DFT results

Formula, Symmetry, System, Functional, Result
Y4PtZn2Al, R-3m, -, r2SCAN meta-GGA, a 5.025 Å; c-axis lattice parameter 24.54 Å; crystallographic density Dx 6.576 g/cc; mean nearest-neighbor separation 3.002 Å; minimum distance between any two atoms 2.943 Å
tetragonal AgInMg₂S₄, I4̄2m, "Bi_S, 25% Bi-doped", r2SCAN meta-GGA, a 6.141 Å; c-axis lattice parameter 10.96 Å; ⟨d⟩ from the doped site to its 4 NNs 2.860 Å; lattice volume change on a per-atom basis 8.900 %